DFT results

We ran HSE06 on r²SCAN geometries on a Ga atom (bonded to 5 O; 3.90 Å from the defect) at an O vacancy holding one H (charge -1; as H on metal; the missing O was bonded to 3 Ga; nearest metals Ga at 1.6 Å, Ga at 1.9 Å, Ga at 2.1 Å, Ga at 3.2 Å and Ga at 3.4 Å) in Ga2O3 (amorphous) (remark: such values missed their lab check; a learned potential made the glass; metals trap two of the electrons) and found that its ⁷¹Ga quadrupole coupling C_Q (eQV_zz/h) is 14.4 MHz.
When a Ga atom (bonded to 4 O; 3.87 Å from the defect) (the lower in coupling of 2 such) at an O vacancy (charge +2; the missing O was bonded to 3 Ga; nearest metals Ga at 1.8 Å, Ga at 1.9 Å, Ga at 3.3 Å, Ga at 3.5 Å and Ga at 3.6 Å) in amorphous InGaO_x (In/Ga = 1/5) is calculated with r2SCAN meta-GGA (remark: such values missed their lab check; a learned potential made the glass; includes a lasting rearrangement of the glass), the ⁷¹Ga quadrupole coupling C_Q (eQV_zz/h) is -24.0 MHz and the electric field gradient asymmetry parameter is 0.47.
We ran LAK on r²SCAN geometries on a Ga atom (neighbours O at 1.81, 1.82 and 1.86 Å; H at 1.67 Å; nearest metal Ga at 3.12 Å; 1.67 Å from the defect) at an O vacancy holding two H (charge 0; as two H on metals; the missing O was bonded to 3 Ga; nearest metals Ga at 1.8 Å, Ga at 2.1 Å, Ga at 2.2 Å, Zn at 3.4 Å and Ga at 3.5 Å) in amorphous GaZnO_x (Ga/Zn = 2/1) (remark: such values missed their lab check; a learned potential made the glass) and found that its ⁷¹Ga quadrupole coupling C_Q (eQV_zz/h) is 20.8 MHz and its electric field gradient asymmetry parameter is 0.34.
When a Ga atom (bonded to 6 O at 1.89 to 2.11 Å) in amorphous GaZnO_x (Ga/Zn = 5/1) (defect-free, melt-quenched sample 5) is calculated with r²SCAN with semicore states (remark: such values missed their lab check; a learned potential made the glass), the ⁷¹Ga quadrupole coupling C_Q (eQV_zz/h) is 18.9 MHz.